Computed values

bulk GaN (P63mc) in which indium occupies 6.25% of the gallium positions (impurity density 2.7×10²¹ cm⁻³) (periodic array of neutral dopants, at the undoped r2SCAN lattice) was studied in DFT (r2SCAN) (remark: not checked against measurements), where its average linear lattice strain if the cell were allowed to relax equals 0.692 %, its lattice strain Δc/c₀ at zero stress equals 0.684 %, its relative linear expansion perpendicular to c expected on cell optimization equals 0.695 %, its dopant lattice expansion coefficient β = (Δa/a)/N equals 2.52 Å3 and its calculated Eg(strained) − Eg(unstrained) for the dopant-induced lattice strain alone equals -0.139 eV.